## Nb₁₅Al₃Sn₂(201) in P4₂/m
r2SCAN results
surface energy per unit area: 2.2 J/m²

## InTi₃S₆ in P-31m
r2SCAN results
rigidity modulus: 20 GPa
Young's modulus E: 49 GPa

## GaGeSi₂N₅ in Cm
r2SCAN results
crystal density: 4.90 g cm⁻³
crystal binding energy relative to isolated atoms: 5.08 eV atom⁻¹

## BeMnO₂ in I-42d
r2SCAN+U results
highest magnetic moment on any atom: 3.98 μ_B
magnetization: 0.00 T
E(lowest non-FM order) − E(FM): -203 meV per magnetic atom